First-principles data

WTaRh6 (space group P-6m2) was studied in DFT (r2SCAN), where its bulk resistivity at room temperature equals 15.1 μΩ·cm.
Within DFT-PBEsol, LaBaTe2 (space group R-3m, No. 166) is found to have a bulk resistivity at room temperature of 28.6 μΩ·cm.
Within DFT-PBEsol, YRu6P4 (space group P-6m2) is found to have a bulk resistivity at room temperature of 35.5 μΩ·cm.
Within DFT-PBEsol, CuAl2-type Ta2Ni (space group I4/mcm) is found to have a bulk resistivity at room temperature of 45.6 μΩ·cm.
Within DFT (r2SCAN), Ag3Cu (space group P-6m2, No. 187) is found to have a bulk resistivity at room temperature of 4.3 μΩ·cm.
Within DFT-PBEsol, CuAg (space group Pm-3m, No. 221) (at the lattice parameters of PdCu) is found to have a bulk resistivity at room temperature of 2.2 μΩ·cm.
Within DFT (r2SCAN), NiRu (space group P4/nmm, No. 129) is found to have a bulk resistivity at room temperature of 10.9 μΩ·cm.
W3V2Hf2 (space group R-3m, No. 166) (at the lattice parameters of Ti2V2W3) was studied in DFT (r2SCAN), where its bulk resistivity at room temperature equals 30.2 μΩ·cm.